Computed values

crystal	symmetry	theory	density [g/cm³]	energy above competing phases [meV/atom]	states at Fermi level [per eV per atom]
PrRe4Si2	#65	DFT (PBE)	12.91	10	0.73